{"formula": "Co3NiSi4", "sg": "#146", "xc": "r²SCAN+rVV10", "DOS within ~0.4 eV of EF [states/eV per atom]": 0.333}
{"formula": "Sn2Si3C2Ge3", "sg": "#8", "xc": "r²SCAN", "DOS within ~0.4 eV of EF [states/eV per atom]": 0.128}
{"formula": "zinc-blende GaBi", "sg": "#216", "xc": "r²SCAN", "DOS within ~0.4 eV of EF [states/eV per atom]": 0.071}
{"formula": "SnGe", "sg": "Imm2", "case": "In substituting for Sn (site 1 of 5), 20% In", "xc": "SCAN", "remark": "doubtful", "DOS within ~0.4 eV of EF [states/eV per atom]": 0.199}
{"formula": "Au", "sg": "Fm-3m", "case": "neutral C interstitial, 27-atom cell", "xc": "GGA-PBE", "remark": "doubtful: the k-mesh, or the interpolation on it, may be too coarse", "DOS within ~0.4 eV of EF [states/eV per atom]": 0.314}
{"formula": "Si3C2", "sg": "#8", "xc": "r²SCAN", "DOS within ~0.4 eV of EF [states/eV per atom]": 0.144}
{"formula": "TaNbC2", "sg": "#51", "xc": "AM05", "DOS within ~0.4 eV of EF [states/eV per atom]": 0.411}
{"formula": "TiMoSe4", "sg": "#187", "case": "substitutional Al on the Mo site (Al_Mo), 1 in 4", "xc": "GFN1-xTB (tight binding)", "remark": "doubtful: it relaxed to a cell whose proportions differ from the given one's by over 8%", "DOS within ~0.4 eV of EF [states/eV per atom]": 0.941}
{"formula": "Al4B2O", "sg": "#8", "xc": "SCAN", "DOS within ~0.4 eV of EF [states/eV per atom]": 0.061}
{"formula": "Ag3In", "sg": "#65", "case": "substitutional Pt on the Ag site (Pt_Ag) (site 2 of 2), under +0.5% of biaxial strain in the (110) plane, 1 in 24", "xc": "PW91", "DOS within ~0.4 eV of EF [states/eV per atom]": 0.300}
{"formula": "Al2Cu", "sg": "C2/m", "case": "neutral C interstitial, 36-atom cell", "xc": "r²SCAN", "DOS within ~0.4 eV of EF [states/eV per atom]": 0.323}
{"formula": "Fe3Co4Ni5", "sg": "Pmmm", "case": "Ga substituting for Ni (site 3 of 3), 20% Ga", "xc": "LDA (VWN)", "DOS within ~0.4 eV of EF [states/eV per atom]": 1.010, "spin polarisation near the Fermi level [%]": -44.98, "total spin magnetic moment of the cell [Bohr magnetons]": 15.64, "max. atomic spin moment ms [Bohr magnetons]": 2.650}
{"formula": "NbW2CN2", "sg": "#156", "xc": "GGA-PBE", "DOS within ~0.4 eV of EF [states/eV per atom]": 0.293}
{"formula": "Mg3CdCu8", "sg": "P-4m2", "case": "neutral Cu-on-Mg antisite (next to 12 Cu and 4 Mg), 24-atom cell", "xc": "GGA-PBEsol", "DOS within ~0.4 eV of EF [states/eV per atom]": 0.368}
{"formula": "VTaC2", "sg": "#166", "xc": "GGA-PBE", "DOS within ~0.4 eV of EF [states/eV per atom]": 0.439}
{"formula": "Zr3Mo3Si2", "sg": "R32", "case": "Zn substituting for Si, under -2% of biaxial strain in the (0001) plane ({111} on the underlying cubic axes), 25% Zn", "xc": "r²SCAN", "DOS within ~0.4 eV of EF [states/eV per atom]": 0.908}
{"formula": "L12 FeCu3", "xc": "r²SCAN", "remark": "not the ground state; doubtful", "DOS within ~0.4 eV of EF [states/eV per atom]": 0.976, "spin polarisation near the Fermi level [%]": -71.94}
{"formula": "Si5C3", "sg": "#6", "xc": "LAK", "DOS within ~0.4 eV of EF [states/eV per atom]": 0.120}
{"formula": "Ti2SSe3", "sg": "#156", "case": "substitutional Te on the Se site (Te_Se) (site 2 of 3), 1 in 12", "xc": "r²SCAN+D3(BJ)", "DOS within ~0.4 eV of EF [states/eV per atom]": 0.235}
{"formula": "anti-NiAs-type NbN", "case": "substitutional O on the N site (O_N), 1 in 18", "xc": "LDA", "DOS within ~0.4 eV of EF [states/eV per atom]": 0.193}
{"formula": "Li2AuGa", "sg": "F-43m", "case": "neutral Li-on-Ga antisite, 32-atom cell", "xc": "GGA-PBEsol", "DOS within ~0.4 eV of EF [states/eV per atom]": 0.295}
{"formula": "PtIn2Zn", "sg": "#123", "xc": "GGA-PBEsol", "DOS within ~0.4 eV of EF [states/eV per atom]": 0.317}
{"formula": "Nb2CN", "sg": "#187", "case": "substitutional Sb on the Nb site (Sb_Nb), 25% Sb", "xc": "LDA", "DOS within ~0.4 eV of EF [states/eV per atom]": 0.435}
{"formula": "Ta3Nb3W2", "sg": "#47", "xc": "r²SCAN", "DOS within ~0.4 eV of EF [states/eV per atom]": 1.055, "ΔH_mix relative to Ta3W5 (Pmmm) and Ta3Nb5 (Pmmm) [meV atom⁻¹]": 17.77}